DFT results

| Formula | Symmetry | Method | Result |
|---|---|---|---|
| Ca3LaP2N | Immm | r2SCAN | hole mass (along b) 0.20 m_e; hole mass (along a) 2.2 m_e; hole mass (along c) 32 m_e |
| Rb2W2O7 | Pbam | r2SCAN | hole mass (along c) 1.1 m_e |
| C₁₇H₁₆O | P2₁ | r2SCAN+rVV10 | hole mass (along b) 12 m_e; hole mass (at 3° from the normal to the ab plane) 19 m_e |
| RbAg2PSe4 | I222 | r2SCAN+rVV10 | hole mass (along a) 0.35 m_e; hole mass (along b) 0.36 m_e; hole mass (along c) 0.50 m_e |